Simulation summary

| formula | symmetry | case | theory | volume [Å³/atom] |
|---|---|---|---|---|
| cubic ZnPd$_2$Cu | Fm$\bar{3}$m, #225 | -1.6% biaxial strain in the (110) plane | HSE03 | 13.5 |
| monoclinic HfZrTaN$_3$ | C2/c, #15 | - | AM05 | 11.2 |